LDA gives tetragonal VTa2O6 [P4_2/mnm] ((001) plane strained biaxially by +2%) (remark: not the ground state) a net moment of 0.33 μB per atom.
Experimentally, unstrained ZnSe (F-43m) has a hole mass of 0.6 m_e (density-of-states). SOGGA11 predicts that wurtzite ZnSe (+1.5% uniaxial strain parallel to [11-20]) has a hole mass (harmonic mean over directions) of 0.312 m_e, an energy relative to the unstrained cell of 0.906 meV/atom and a uniaxial stress, positive in tension of 0.967 GPa.
GGA-PBEsol predicts that cubic Cu3V4LuO12 [Im-3] (remark: doubtful) has a volume of 9.4 Å³ per atom.
GGA-PBEsol predicts that orthorhombic Cd3PbSeTe3 [Pmm2] has a volume of 35.4 Å³ per atom.
r²SCAN predicts that monoclinic SnPd2Ag3 [C2] (at a pressure of 10 GPa) has a computed band gap of 0.00 eV.
r²SCAN predicts that rhombohedral Mg7S5Se2 [R-3m] has a volume of 18.3 Å³ per atom.
r²SCAN gives tetragonal Al4AgNi2 [I4mm] a volume of 13.7 Å³ per atom.
PET-OMAD-S (machine-learned potential) predicts that Ge2Sn2S3Se [R-3m] (remark: without LO-TO splitting) has a top optical phonon of 234 cm⁻¹.
In experiments on Ge (P43212), a = 5.93, c = 6.98 Å (γ-Ge, tetragonal, decompressed from β-Ge) and the density is 5880 kg/m³ (γ, tP12, metastable, decompressed from high pressure). HSE06 predicts that Ge [P43212] has a lattice constant a of 5.937 Å, a lattice constant c of 7.052 Å, a density of 5.822 g/cm³, a mean distance to the nearest neighbour of 2.482 Å, a shortest distance from Ge to its first shell of neighbours of 2.482 Å and a longest distance from Ge to its first shell of neighbours of 2.510 Å.
GGA-PBEsol gives tetragonal Zn2Au4FeMn [P4/mmm] a density of states within about 0.2 eV of the Fermi level of 0.495 states/eV per atom, a spin polarisation near the Fermi level of -40.59 % and a largest spin moment on one atom of 3.761 μB.
r²SCAN predicts that SrCaFePbO6 [F-43m] has a net moment of 0.40 μB per atom.
EAM (force field) gives monoclinic W4Ta2Ti [C2/m] a volume of 16.6 Å³ per atom.